Calculated properties

Calculations on O interstitial near SiO<sub>2</sub> on both polar faces of Al<sub>0.25</sub>Ga<sub>0.75</sub>N (2.4 Å into the Al0.25Ga0.75N from interface 2, the N face, (000-1), of Al0.25Ga0.75N against SiO2, bonded to 2 Al + 2 Ga at charge +2, bonded to 2 Al + 1 Ga at charge -2) with r2SCAN (remark: one site in one model; includes a wider rearrangement of the stack; the defect moves or rebonds away from this site; the same calculation in HSE06 missed its lab check) yield a defect transition level (+2/0) above E<sub>V</sub> of Al<sub>0.25</sub>Ga<sub>0.75</sub>N of 1.02 eV.
With HSE06, we obtain for the N_O defect near the Al<sub>2</sub>O<sub>3</sub>-on-Al<sub>0.25</sub>Ga<sub>0.75</sub>N(0001) interface (depth 0.7 Å in the amorphous Al<sub>2</sub>O<sub>3</sub> from interface 1 (Ga-polar (0001) Al<sub>0.25</sub>Ga<sub>0.75</sub>N/a-Al<sub>2</sub>O<sub>3</sub>), site with 2 Al and 1 Ga neighbours) (remark: one site in one model; the glass itself may hold the carrier; this method missed its lab check) a defect transition level (+2/+1) above E<sub>V</sub> of Al<sub>0.25</sub>Ga<sub>0.75</sub>N of 0.58 eV, an E<sub>CBM</sub>(Al<sub>0.25</sub>Ga<sub>0.75</sub>N) − ε(+2/+1) of 3.13 eV, a defect level (+2/+1) above E<sub>V</sub> of a-Al<sub>2</sub>O<sub>3</sub> of 0.87 eV and a thermodynamic transition level (+2/+1), energy below the conduction band minimum of amorphous Al<sub>2</sub>O<sub>3</sub> of 4.57 eV.
Calculations on an N vacancy with added H near the interface of Si3N4 on the polar faces of Al0.25Ga0.75N (1.4 Å into the Al0.25Ga0.75N from interface 1, the metal face, (0001), of Al0.25Ga0.75N against Si3N4) with TASK (remark: one site in one model; one charge is only metastable; the same calculation in HSE06 missed its lab check) yield a defect transition level (0/-1) above E<sub>V</sub> of Al<sub>0.25</sub>Ga<sub>0.75</sub>N of 3.83 eV and a defect transition level (-1/-2) above E<sub>V</sub> of Al<sub>0.25</sub>Ga<sub>0.75</sub>N of 4.11 eV.